First-principles data

BEEF-vdW run on SrCa3Cu intermetallic in Pm-3m finished: B_0 = 19 GPa
DFT-PBEsol run on As3Ga2In2Sb in P3m1 finished: B_0 = 57 GPa